Simulation summary

orthorhombic Au2BrCs3 (#71), at 1 GPa | PET-OMat-S (machine-learned potential) | min. optical phonon freq. at Γ (imag. as negative): 21.72 cm^-1
K2NiBr5 (I4mm) | r2SCAN | min. optical phonon freq. at Γ (imag. as negative): 22.34 cm^-1
rhombohedral AuCa2Zn3 (#166) | HSE06 | min. optical phonon freq. at Γ (imag. as negative): 71.51 cm^-1
MgSc2Ti (P4/mmm) | vdW-DF3-opt2 | min. optical phonon freq. at Γ (imag. as negative): 146.1 cm^-1
PtAuAl2 (Fm-3m) | PET-OMAD-S (machine-learned potential) | min. optical phonon freq. at Γ (imag. as negative): 65.95 cm^-1
L12 PdCu3 (Pm-3m) | LDA | min. optical phonon freq. at Γ (imag. as negative): 155.2 cm^-1
tetragonal IrMo2Si3 (#123), +3% biaxial strain in the (110) plane | r2SCAN | min. optical phonon freq. at Γ (imag. as negative): 24.57 cm^-1
monoclinic AlGaP2 (#12) | r2SCAN | min. optical phonon freq. at Γ (imag. as negative): 80.00 cm^-1 | direction-averaged lattice contribution to the thermal conductivity at room temperature: 34.72 W/(m K) | Tr(κL)/3 at room temperature with zero isotopic mass variance: 35.71 W/(m K)